PBEsol gives monoclinic ScGa₂AlO₆ (space group No. 15) a shear modulus (Hill average) of 77.28 GPa, a Young's modulus (Hill average) of 202.1 GPa and a Poisson's ratio (Hill average) of 0.307.